Simulation summary

GeTiO$_{3}$ [Pm$\bar{3}$m] by GGA-PBEsol -> Poisson's ratio (Hill average) 0.306, longitudinal speed of sound in a polycrystal 8.001 km/s, transverse speed of sound in a polycrystal 4.231 km/s, elastic Debye temperature 626.8 K